Calculated properties

When Ca3ThTl2Pb6 [P-3m1] is calculated with r2SCAN+rVV10, the energy relative to competing phases is 123 meV/atom.
We ran r2SCANh on CsGaHf2O6 [Immm] and found that its theoretical bandgap is 5.5 eV.
When the SnSb2(110) surface [Cmmm] is calculated with r2SCAN+rVV10, the specific surface energy is 0.5 J m⁻².
We ran BSE on r2SCAN on (NOF2)(BF4) [C2] and found that its O K-edge XLD is 14.96 Mb and its redshift of the first oxygen K-edge peak from the conduction band onset by the Bethe-Salpeter equation is 7.3 eV.